First-principles data

Compound & Space group & Case & Theory & Remark & Result \\
\hline
Mg$_2$BrI$_3$ & Pm & 2D slab, thickness 1 layer & r2SCAN+D3(BJ) & - & calculated band gap 4.30 eV \\
Ca$_2$Pd$_3$Ga & R-3m & neutral vacant Ga site (VGa), 24-atom simulation cell, with respect to the elemental phases & PET-MAD-S 1.6 (machine-learned potential) & - & defect formation energy 2.37 eV \\
CdZnSe$_2$ & R3m & - & r2SCAN & - & lattice constant a 4.157 Å; lattice constant c 41.25 Å \\
β-B$_3$Si & - & substitutional Ni on the Si site (NiSi) (site 1 of 2), sublattice concentration 1/8 & HSE06 & - & lattice constant a 8.371 Å; lattice constant b 12.59 Å; lattice constant c 6.127 Å; mean distance from the doped site to its 2 nearest neighbours 2.086 Å; change in volume per atom -0.244 % \\
Ru4Ni & Immm & (010) surface, 5.5 Å film & PET-OMat-S (machine-learned potential) & - & surface energy 2.91 J/m2 \\
SrAgBi(110) surface & F-43m & 12.5 Å thick & LDA & doubtful: it includes the strain energy of another functional's geometry & surface energy 0.73 J/m2 \\
L12 FePt3 & Pm-3m & Hf substituting for Pt, 1 in 24 & PBEsol & not the ground state & lattice constant a 3.869 Å; mean distance from the doped site to its 12 nearest neighbours 2.753 Å; change in volume per atom 0.867 % \\
Sc4Rh2CoZn & R-3m & La substituting for Sc (next to 1 Co, 4 Rh, 6 Sc and 3 Zn), 1 in 16 & r2SCAN+SOC & - & density of states within about 0.4 eV of the Fermi level 0.519 states/eV per atom \\
LaYBi(100) surface & I4/mmm & 8.9 Å thick & PBEsol & - & work function 3.14 eV \\
Be8PO7 & Cm & far pair & PBEsol+SOC & doubtful: it includes the strain energy of another functional's geometry & interaction energy of the pair (negative for attraction) -1.589 eV \\
NbW$_2$Pt$_2$Si$_6$ & Cm & - & PBEsol & - & transverse speed of sound in a polycrystal 2.640 km/s; elastic Debye temperature 363.1 K \\
monoclinic MgWO$_4$ & - & substitutional Re on the W site (ReW), sublattice concentration 1/4 & OFR2 & doubtful: differences from other cells or methods may come from unequal k-meshes, smearings or other settings & largest spin moment on one atom 0.682 μB \\
La$_3$NiAl$_5$ & P31m & - & r2SCAN & - & lattice constant a 7.246 Å; lattice constant c 4.540 Å \\
In5Bi & R32 & (10-10) surface, 6.6 Å film & r2SCAN+SOC & doubtful: it includes the strain energy of another functional's geometry & surface energy 0.28 J/m2 \\
NiAuSn$_3$ & P2$_1$/c & - & PBEsol & without LO-TO splitting & top optical phonon 236 cm-1 \\
Sr2CuB2O6 & P21/c & neutral Cu-on-Sr antisite, 44-atom cell, from the pure elements & mBEEF & doubtful: it includes the strain energy of another functional's geometry & defect formation energy 6.74 eV \\